First-principles data

When (CH3)3CNH2* → CH3C(CH2)(CH3)NH2* + H* on Ir(111) precovered with 7.8 CO/nm² (1.03 nm² cell) is calculated with harmonic transition-state theory on RPBE//rev-vdW-DF2 (remark: the layer rearranges into a higher form than its reference, and a lower one may exist; may be too fast, as any rise to the separated fragments isn't counted; the reactant is unbound in this method, so this means little), the log10 of the rate constant of the forward reaction in s⁻¹ at 200 °C is -2.5, the log10 of the rate constant of the forward reaction in s⁻¹ at 300 °C is 0.1 and the log10 of the rate constant of the forward reaction in s⁻¹ at 400 °C is 2.0.
When a primary knock-on silicon atom in silicon nitride (β-Si3N4 structure, bonded to 4 N, 182-atom cell at 0 K, kicked about 3° off [0001], 31° from pointing at a bonded neighbour, on a line that passes 0.1 Å from the Si atom 2.9 Å ahead, one trajectory after a recoil of 106 eV) is calculated with HSE06 on r2SCAN geometries (remark: not checked against measurements), the highest potential energy of any trajectory frame, referenced to the ideal crystal is 76.80 eV.
We ran RPBE ΔSCF on r2SCAN+rVV10 geometries on a surface Si atom (bonded to 3 Co and 2 Si, and to N of the adsorbate; 0.1 Å above the adsorbate-free surface's top heavy atom; one of 3 alike) beside intact adsorbed HfCp(NMe2)3 on bare CoSi2(111), ending in a Si-Co-Si trilayer (coverage 0.91 per nm²) (remark: its lab check passed, but had no case like this; partly dissociated, with a bond stretched by over 18%) and found that its Si 2p3/2 core-level binding energy relative to E_F (calibrated against one experimental peak) is 99.47 eV and its ΔE_B(Si 2p3/2) relative to the substrate line is -0.02 eV.
We ran PBEsol on HSE06 geometries on the (Bi(Ge)–S(Ge)) defect complex in germanium (at the measured lattice, charge 0, spin 1/2, about Cs symmetry, nucleus: Ge with 3 Ge at 2.43 to 2.45 Å and 1 Bi at 2.72 Å, 6.18 Å from the atom with the most spin) (remark: this charge is never the stable one; sensitive to the k-mesh; rough, as it's sensitive to the k-mesh; the isotropic part lacks core polarization) and found that its isotropic hyperfine coupling A_iso of the ⁷³Ge nucleus is -28.7 MHz and its anisotropic ⁷³Ge hyperfine coupling constant b (A∥ = a + 2b) is -0.67 MHz.
We ran r2SCAN+rVV10 on the reaction W-O + H2S → W-SH + H-O of one molecule with one W-O bond in glassy WO3 (at one 1.7 Å bond picked for a low transition state, with the attacked W bonded to 4 O, and the leaving O to 1 W) (remark: barely checked against measurements; a learned potential made the glass; other bonds change too; its cells are open ones, with large voids; probably about 0.2 eV too low, to judge by coupled cluster on molecules; the search is unsure in glasses with a metal; the attacked bond doesn't fully break) and found that its E_TS (vs. free gas + empty glass) is -0.28 eV.
When the (C(O)–La(Hf)) defect complex in monoclinic hafnium oxide (space group P21/c, No. 14) (in its lowest form at each charge) is calculated with r2SCAN meta-GGA (remark: not checked against measurements), the relaxation volume of the defect with charge -1, electron chemical potential at the VBM is 17.7 Å³, the relaxation volume (charge state -1, electron reservoir at the CBM) is 16.8 Å³, the dE_f/dε_∥ ((001) biaxial strain, tension positive, charge state -1, E_F = E_VBM) is -295 meV/% and the dE^f/dε under [100] uniaxial tension, charge state -1, E_F = E_V is -76 meV/%.
We ran HSE06 hybrid DFT on the point defect Co(Ti) in antiferrodistortive strontium titanate (charge +1, spin 1, about C1 symmetry, nucleus: O with 1 Co at 1.85 Å, 1 Ti at 2.14 Å and 4 Sr at 2.69 to 2.76 Å, 1.85 Å from the atom with the most spin) (remark: a lower, rearranged state exists; some of the distortion may be the host's own) and found that its ¹⁷O Fermi contact term is -3.58 MHz, its electron–nuclear dipolar coupling constant T for ¹⁷O (A∥ = A_iso + 2T) is 12.5 MHz, its nuclear quadrupole coupling constant of ¹⁷O is -10.9 MHz, its EFG asymmetry parameter η is 0.06, its net spin within the atom's Voronoi cell is -0.135 electrons and its atomic s spin population ρ_s (PAW sphere) is -0.001 electrons.
When the (B(Ga)–H(i)) defect complex in gallium arsenide (charge +1, Cs symmetry, local vibrational mode: the highest of 6, mainly a stretch of As-H) is calculated with RPBE at r2SCAN's lattice (remark: the structure may be metastable in r2SCAN; rough, as the stretch pulls hard on its neighbours), the vibrational wavenumber in the harmonic approximation using a cell with 64 sites and a single k point is 2001 1/cm.
When the reaction NH3(g) → NH2* + H* (dissociative adsorption) at the two atoms of one dimer (bare C and bare C) on diamond(001) (2×1), H-covered apart from the site (1.01 nm² cell) is calculated with RPBE//r2SCAN+rVV10 (remark: not checked against measurements), the reactant adsorption energy (negative if bound) is 0.00 eV and the reaction energy ΔE, separated reactants → product is -2.06 eV.
When the point defect Au(Ge) in zinc-blende Ge0.5Si0.5 (ordered model, charge +1, no free-carrier scattering, 1e20 defects/cm³) is calculated with HSE06 (partly with r2SCAN force constants) + T-matrix and Boltzmann transport (remark: the same calculation in r2SCAN missed its lab check on dopants that give free carriers; rough, as its electronic state depends on the k-points; the real, disordered material conducts heat much less well; rough, as an atom is too loosely held to be harmonic; the force constants are rough), the average phonon-defect scattering rate at 0.5 THz due to force-constant changes only is 34 ns⁻¹, the average phonon-defect scattering rate at 1 THz due to force-constant changes only is 170 ns⁻¹, the average phonon-defect scattering rate at 1.5 THz due to force-constant changes only is 59 ns⁻¹, the average phonon-defect scattering rate at 2 THz due to force-constant changes only is 44 ns⁻¹, the average phonon-defect scattering rate at 3 THz due to force-constant changes only is 92 ns⁻¹ and the average phonon-defect scattering rate at 4 THz due to force-constant changes only is 90 ns⁻¹.
We ran r2SCAN meta-GGA on a freestanding 0.62 nm (110) film of cobalt monosilicide (space group P213, No. 198) (12 atomic layers, both faces Si-terminated and cut 0.58 Å above the next Co/Si layer, with 3.7 O atoms/nm² adsorbed in an ordered layer on the top face, 300 K, current along [001], by projection on atomic spheres) (remark: magnetic here, unlike the bulk, perhaps spuriously; functionals differ widely on its moments) and found that its fraction of the ballistic conductance carried by the adsorbed O atoms is 1.7 %, its proportion of the total ballistic conductance G_bal in atomic plane 1 from the top (a plane of silicon) is 0.7 %, its fraction of the ballistic conductance carried by layer 2 from the top (Co/Si) is 15.6 %, its proportion of the total ballistic conductance G_bal in atomic plane 3 from the top (a plane of cobalt) is 7.1 %, its proportion of the total ballistic conductance G_bal in atomic plane 4 from the top (a plane of cobalt) is 11.4 % and its fraction of the ballistic conductance carried by layer 5 from the top (Co/Si) is 11.3 %.
When an In atom (bonded to 6 O; 3.59 Å from the defect) at an O vacancy with one H 3.2 Å away (charge -1; as H on metal; the missing O was bonded to 1 In and 2 Ga; the metals nearest to the vacant site are In at 1.7 Å, Ga at 1.7 Å, Ga at 2.2 Å, Ga at 2.6 Å and Ga at 3.5 Å) in amorphous indium-gallium oxide (1:1 In:Ga) is calculated with r2SCAN meta-GGA (remark: such values missed their lab check, which had only other elements; a learned potential made the glass; metals trap two of the electrons, and in HSE06 such forms are almost never as stable as charge +1; includes a lasting rearrangement of the glass), the ¹¹⁵In quadrupolar coupling constant C_Q is -246 MHz and the EFG asymmetry parameter η is 0.59.
When the point defect Te(O) in zinc oxide (net spin 0 μB at charge +4 and 1 μB at charge +3, in a metastable form at charge +3) is calculated with r2SCAN meta-GGA (remark: the same atoms are lower as another defect; one charge is never the lowest (negative U); an unsure charge correction; one charge would lose its carrier to a band; from an extrapolated curve; such values missed their lab check), the Franck–Condon relaxation energy in charge state +4 after a vertical transition from charge state +3 is 1.31 eV.
When the point defect Be(B) in h-boron nitride (space group P63/mmc, No. 194) (at the measured lattice, charge 0, spin 1/2, about C2v symmetry, nucleus: N with 3 B at 1.44 to 1.45 Å, 2.45 Å from the atom with the most spin, mean of 2 alike) is calculated with DD-PBE0 on HSE06 geometries, the isotropic part of the nitrogen-14 hyperfine tensor is 1.90 MHz, the dipolar hyperfine coupling T of ¹⁴N (A∥ = A_iso + 2T) is 2.57 MHz, the ¹⁴N nuclear quadrupole coupling constant is -0.45 MHz and the net spin within the atom's Voronoi cell is 0.049 electrons.
We ran DFT-LDA on (Ca, Zr) co-doped layered hexagonal AlN with 8.33% Ca and 8.33% Zr on the cation sites, layers held flat (clamped to the wurtzite phase's (0001) plane at -1% biaxial strain, one quasi-random Al40Ca4Zr4N48 cell) (remark: not checked against measurements) and found that its energy referenced to the wurtzite film is 395.8 meV per formula unit.
When F on O's site next to La on Hf's site in HfSiO4 (space group I41/amd) (charge -1, spin 1/2, about Cs symmetry, nucleus: Hf with 7 O at 2.07 to 2.22 Å and 1 F at 2.37 Å, 3.31 Å from the atom with the most spin) is calculated with HSE06 hybrid DFT (remark: this charge is never the stable one; the isotropic part lacks core polarization), the A_iso(¹⁷⁷Hf) is 13.3 MHz and the ¹⁷⁷Hf dipolar HFC A_dip (A∥ = A_iso + 2A_dip) is 1.17 MHz.